crystal	case	method	remark	result
Cs + Bi system (two neutral atoms in free space)	lowest electronic state found, head-on collision, vs. center-of-mass energy	scalar-relativistic ωB97M-V	not checked against measurements	classical turning point at 300 eV 1.072 Å; classical turning point at 1000 eV 0.799 Å; classical turning point at 3000 eV 0.584 Å
Na + I system (two neutral atoms in free space)	lowest electronic state found, head-on collision, vs. center-of-mass energy	scalar-relativistic LDA	not checked against measurements	classical turning point at 1 eV 1.868 Å; classical turning point at 3 eV 1.772 Å; classical turning point at 10 eV 1.562 Å; classical turning point at 30 eV 1.285 Å; classical turning point at 100 eV 0.995 Å; classical turning point at 300 eV 0.763 Å